Calculated properties

| Formula | Symmetry | Functional | Result |
|---|---|---|---|
| CsNaLiBr3 | Cmcm | r2SCAN+rVV10 | DOS effective mass m_d* of the conduction band 0.35 m₀; conduction band effective density of states N_c at 300 K 5.2e+18 cm^-3; energy separation between the two lowest conduction bands 0.78 eV; m_h 5.3 m₀; hole DOS effective mass 6.5 m₀; valence-band effective DOS at 300 K 4.1e+20 cm^-3 |
| Zr5ZnSn3 | P6_3/mcm | r²SCAN | number of electrons in occupied 4d states per Zr atom 3.2; band center ε_4d − E_F of occupied Zr states -1.59 eV; number of electrons in occupied 3d states per Zn atom 9.9; band center ε_3d − E_F of occupied Zn states -7.26 eV; number of electrons in occupied 5s states per Sn atom 1.3; band center ε_5s − E_F of occupied Sn states -7.73 eV |